{"compound": "wurtzite Zn0.67Mg0.33O with In on 4.17% of the cation sites and compensating vacancies on 2.08% of the cation sites", "system": "stress-free, one quasi-random Zn29Mg16In2O48 cell, single domain", "method": "LDA", "remark": "not checked against measurements", "elastic stiffness C11 [GPa]": 201, "elastic stiffness C12 [GPa]": 123, "elastic stiffness C13 [GPa]": 106, "elastic stiffness C33 [GPa]": 167, "elastic stiffness C44 [GPa]": 42}
{"compound": "polar orthorhombic (Pca21) ZrO2 with Sn on 6.25% of the cation sites", "system": "(001) film at -2% biaxial strain, one quasi-random Zr30Sn2O64 cell, single domain, axis 1 the long one and 3 along the polarization as counted from fluorite", "method": "LDA", "remark": "not checked against measurements", "elastic stiffness C11 [GPa]": 452, "elastic stiffness C22 [GPa]": 395, "elastic stiffness C33 [GPa]": 405, "elastic stiffness C23 [GPa]": 151, "elastic stiffness C13 [GPa]": 146, "elastic stiffness C12 [GPa]": 208}
{"compound": "wurtzite ZnO containing 33.3 at.% manganese relative to total cations", "system": "zero stress, single Zn₃₂Mn₁₆O₄₈ SQS, monodomain state", "method": "HSE06", "remark": "not checked against measurements; an electronic state is unsure", "elastic stiffness C11 [GPa]": 193, "elastic stiffness C12 [GPa]": 117, "elastic stiffness C13 [GPa]": 104, "elastic stiffness C33 [GPa]": 191, "elastic stiffness C44 [GPa]": 37}
{"compound": "wurtzite ZnO containing 8.33 at.% cadmium relative to total cations", "system": "(0001) layer biaxially strained by +1%, one quasi-random Zn₄₄Cd₄O₄₈ structure, one polar domain", "method": "LDA", "remark": "not checked against measurements", "elastic stiffness C11 [GPa]": 210, "elastic stiffness C12 [GPa]": 131, "elastic stiffness C13 [GPa]": 117, "elastic stiffness C33 [GPa]": 204, "elastic stiffness C44 [GPa]": 37}
{"compound": "polar orthorhombic (Pca21) HfO₂ with La on 6.25% of the cation sites and compensating vacancies on 1.56% of the O sites", "system": "(001) layer strained biaxially by 0%, random alloy modelled by a single Hf₃₀La₂O₆₃ SQS, no domain walls, long axis as 1 and polarization direction as 3, fluorite taken as the nonpolar reference", "method": "PBEsol", "remark": "not checked against measurements", "elastic stiffness C11 [GPa]": 352, "elastic stiffness C22 [GPa]": 362, "elastic stiffness C33 [GPa]": 363, "elastic stiffness C23 [GPa]": 125, "elastic stiffness C13 [GPa]": 112, "elastic stiffness C12 [GPa]": 139}